compound  symmetry  system  method  remark  result
hydroxylated monoclinic HfO2(-111), with 2.3 terminal OH and 2.3 bridging OH per nm²  -  band of the Hf-O stretch of OH bonded to Hf (mixed with the motion of the slab's own bonds; one mode per cell) at the reacting site before the step O-H* + HfBr4 → O-HfBr3* + HBr, 1.3 nm² cell  r²SCAN+rVV10  -  mean length of the bonds involved in the stretch 2.037 Å; Cartesian IFC between the bonded atoms in the bond direction 12.6 eV/Å²
an isolated pair of neutral Li and Br atoms  -  lowest electronic state found, classical scattering by the repulsive part of the potential, by centre-of-mass energy  scalar-relativistic Hartree-Fock  not checked against measurements  transport cross-section σ_tr at E = 100 eV 1.91 Å²; transport cross-section σ_tr at E = 300 eV 0.946 Å²; transport cross-section σ_tr at E = 1000 eV 0.378 Å²; transport cross-section σ_tr at E = 3000 eV 0.138 Å²
first transition state in the aqueous cleavage of the Si-O bond of Si(OH)3-OSiH3 (a cluster model of SiO2) by F⁻ with NH4⁺  -  3 further explicit waters, etchant at 1 mol/L, its parts already together, associative path; at this point: Si-F forms  ωB97M-V/SMD//B3LYP-D4  -  Si–O(leaving group) Wiberg bond index 0.64; IAO net charge q(Si) of the central atom 1.89 e; leaving-oxygen IAO charge -1.03 e; Si-F Wiberg bond order (forming bond) 0.24
adsorbate-free W(110)  -  Cl atom (bonded to 3 W of the surface; one of 2 alike) of reacted TiCl4 (split into Cl2Ti (on W) and 2 × Cl (on W)), areal coverage of 0.88 per square nanometer  r²SCAN ΔSCF on r²SCAN+rVV10 geometries  not checked against measurements; other products may be lower  Cl 2p3/2 CLS vs. Ti-bonded Cl in gas-phase TiCl4 (WF of the adsorbate-free surface added) -1.49 eV; Cl 2p3/2 initial-state shift vs. Ti-bound Cl in TiCl4(g), adsorbate-free surface work function added 1.31 eV; Cl 2p3/2 BE shift due to final-state effects, referenced to Cl bound to Ti in TiCl4 vapor (WF of the adsorbate-free surface added to the BE) -2.80 eV
TiSi2  Fddd, #70  diffusion of interstitial sulfur, resting state: S_Si + kicked-out Si, ∥ [001] (fastest direction), cell setting a ≤ b ≤ c, 1 bar S2 atmosphere, hypothetical dilute solution without compound formation  r²SCAN + harmonic transition-state theory  not checked against measurements  log10 permeability in atoms/(m·s) at 100 °C -21.9; log10 permeability in atoms/(m·s) at 400 °C -4.2; log10 permeability in atoms/(m·s) at 800 °C 4.0
the reaction SiHCH3* → SiCH3* + H* on Si-terminated MnP-type RhSi(011) (axes b < a < c)  -  -  r²SCAN+rVV10//rev-vdW-DF2  not checked against measurements  ΔE_r (each adsorbed species calculated separately) -0.01 eV
dissociation of adsorbed N2H4 into 2 adsorbed NH2 on Mo(110) with 2.7 preadsorbed CH2CHCH2 per nm²  -  lateral cell area: 1.12 nm²  harmonic transition-state theory on r²SCAN+rVV10//rev-vdW-DF2  the same calculation in rev-vdW-DF2 missed its lab check on clean surfaces' barriers  log10 of the rate constant of the forward reaction in s⁻¹ at 200 °C 11.5; log10 of the rate constant of the forward reaction in s⁻¹ at 300 °C 11.9; log10 of the rate constant of the forward reaction in s⁻¹ at 400 °C 12.1; log10(k_rev/s⁻¹) at 300 °C, per site at unit coverages -16.7
the aqueous oxidation of the Ge-Si bond of Ge(SiH3)(OH)2-SiH3 (a cluster model of SiGe) by H2O2 with HF  -  3 further explicit waters, etchant at 1 mol/L, its parts already together, multistep oxidation  ωB97M-V/SMD//B3LYP-D4  this method missed its lab check  Gibbs energy of the third intermediate relative to the separated reactants (with the bond broken and nothing in its place, 25 °C) 0.6 kJ/mol; Gibbs energy of the fourth intermediate relative to the separated reactants (with the bond broken and nothing in its place, 25 °C) 3.8 kJ/mol; Gibbs energy of the fifth transition state relative to the separated reactants (Ge-O forms and O-O breaks, 25 °C) 49.7 kJ/mol; relative Gibbs energy of the post-reaction complex (25 °C, separated reactants as zero) -446.3 kJ/mol
ligand substitution [Bi(H2O)8]³⁺ + C2H3O2⁻ → [Bi(C2H3O2)(H2O)6]²⁺ + 2 H2O in water  -  ligand, in any protonation state: acetate  ωB97M-V/C-PCM//B3LYP-D4 with no outer waters  the same calculation in ωB97M-V/SMD missed its lab check  binding constant expressed as log10 K at 25 °C 20.5
transition state for the gas-phase protolysis reaction SiHCl3 + N2H4 → SiHCl2NHNH2 + HCl  -  reaction path with 2S+1 = 1  ωB97X-D3(BJ)  -  r(Si–Cl) for the bond being broken 3.03 Å; MBO(Si–Cl) for the breaking bond 0.23; r(H–N) for the bond being broken 1.12 Å; MBO(H–N) for the breaking bond 0.67; length of the forming Si–N bond 1.82 Å; Mayer bond order of the forming Si-N bond 0.99
amorphous InGaZnO4 of low density (4.75 g/cm³)  -  H atom (neighbours In at 1.76 Å (which has 4 O); nearest O at 2.71 and 2.75 Å) at interstitial H (charge -1; as H on metal; nearest metals In at 1.8 Å, Ga at 2.7 Å, Zn at 2.8 Å, Ga at 3.1 Å and In at 3.3 Å)  HSE06 on r²SCAN geometries  such values missed their lab check, which had only other elements; a learned potential made the glass; usually not the lowest form at this charge  ²H quadrupole coupling C_Q (eQV_zz/h) 0.053 MHz; η_Q 0.08
adsorbate-free Rh(111)  -  reaction B2H6 → H* + B2H5* (dissociative adsorption), lateral cell area of 0.99 nm²  r²SCAN+rVV10  this method missed its lab check on barriers; no saddle was found; r2SCAN+rVV10's magnetism here may be an artefact  activation energy from the start of the reaction path 0.00 eV
*SiHBr → *SiBr + *H on NbSi2(10-12) (Si-terminated)  -  -  RPBE//rev-vdW-DF2  -  reaction barrier measured from the adsorbed reactant 0.02 eV
gas-phase reaction AlMeCl2(SMe2) → AlMeCl2 + Me2S  -  -  r²SCAN-D4//PBE0-D3(BJ)  this method missed its lab check  DH_298 (bond dissociation enthalpy) 106.5 kJ/mol
dissociation of adsorbed SiHCl2 into adsorbed SiCl2 and H on the Co/Si-terminated CoSi2(110) surface  -  -  r²SCAN+rVV10//rev-vdW-DF2  not checked against measurements  ΔE_r (each adsorbed species calculated separately) -0.03 eV
TaN  P-6m2  Ag migration by the vacancy mechanism, on N's site, paired with a vacancy of N  PBEsol on r²SCAN geometries  not checked against measurements; may not be converged with the cell's size; the host rearranges differently round the pair and the lone vacancy  solute–vacancy binding enthalpy at 0 K (positive when the pair is bound) 0.99 eV
an adatom of Se on free-standing monolayer 2H-WSe2  -  -  rev-vdW-DF2  not checked against measurements  ΔH_f (neutral, Δμ_Se = 0, bulk Se reference) 1.43 eV; neutral defect formation energy (W-rich) 2.17 eV; neutral defect formation energy (Se-rich) 1.43 eV
diamond cubic Si  Fd-3m  S on Si's site next to interstitial H, charge +1  r²SCAN  such values missed their lab check; one k-point can split like atoms by about 0.3 eV; the frozen core may make Si's shifts 10 to 20% too large  initial-state Si 2p core-level binding energy shift relative to the pristine crystal for an atom 0.9 Å from the defect center 0.04 eV; initial-state E_B(defective) − E_B(pristine) for Si 2p, averaged over 3 atoms 2.5 Å from the defect center 0.13 eV; initial-state E_B(defective) − E_B(pristine) for Si 2p, averaged over 3 atoms 3.8 Å from the defect center 1.23 eV; initial-state E_B(defective) − E_B(pristine) for Si 2p, averaged over 3 atoms 4.0 Å from the defect center 0.14 eV; initial-state E_B(defective) − E_B(pristine) for Si 2p, averaged over 5 atoms 4.4 Å from the defect center 0.40 eV; initial-state E_B(defective) − E_B(pristine) for Si 2p, averaged over 3 atoms 4.6 Å from the defect center 0.15 eV
Ruddlesden-Popper form of Sr3Ti2O7  -  (001) film at +1% biaxial strain, space group Fmm2  PBEsol  not checked against measurements; its symmetry isn't settled  energy cost of straining the stress-free cell 28.4 meV per formula unit; in-plane stress (σ_xx + σ_yy)/2 (tensile positive) 2.8 GPa
gaseous Nb(NtBu)H2  -  name: (tert-butylimido)dihydridoniobium  ωB97X-D3(BJ)  -  Nb Hirshfeld charge 0.60 e; total Hirshfeld charge of the NC(CH₃)₃ imido fragment -0.21 e; Hirshfeld charge per terminal H on the central Nb atom -0.20 e; Hirshfeld spin density on Nb 1.02; integrated Hirshfeld spin density on the tert-butylimido ligand -0.03; Hirshfeld ρ_s per terminal H at the central Nb 0.01
cubic SiC (3C, F-43m) doped with 7.6×10²⁰ cm⁻³ Bi (1.56% of the Si sites)  -  periodic neutral impurities, r2SCAN lattice of the undoped host, spin-orbit coupling neglected  TASK on r²SCAN geometries  the same calculation in HSE06 missed its lab check  Drude effective mass of the dopant-free host with as many conduction electrons, modelled with rigid bands 0.322 m_0; unscreened plasma frequency ħω_p (rigid-band model of the undoped host, same electron density) 1.80 eV
adsorbed AlCl3 on alpha-cristobalite SiO2(101), 4.9 single SiOH/nm²  -  coverage 0.61 × 10¹⁴ cm⁻², molecular state  ωB97M-V//r²SCAN+rVV10  the same calculation in r2SCAN+rVV10 missed its lab check; counts from the monomer, though the vapour can be largely dimers  adsorption energy (negative if bound) -1.68 eV
the reaction SiF4* → SiF3* + F* on Si-terminated PtSi(011) (axes b < a < c)  -  -  optB88-vdW//rev-vdW-DF2  not checked against measurements  ΔE_r (each adsorbed species calculated separately) -1.06 eV
thermal ALD of RuAl on Al-terminated RuAl(100) from Ru(dmbd)(CO)3, then AlH3(N(CH3)3)  -  doses: 10 Pa for 2 s then 100 Pa for 10 s, with 5 s purges, dmbd: 2,3-dimethylbutadiene  a mean-field microkinetic model on r²SCAN+rVV10//rev-vdW-DF2 (worse than guessing on published processes)  this model missed its lab check; growth from the precursor alone may be false; the model has no sink for the precursor's carbon, so any that stays limits growth; some by-products' volatility is assumed; no growth of RuAl, with solid C favoured; that may be false, as this functional puts deposition too far uphill; not yet steady  net Al deposition per ALD cycle at 200 °C 0.036 atoms/nm²; net Ru deposition per ALD cycle at 200 °C 0.00 atoms/nm²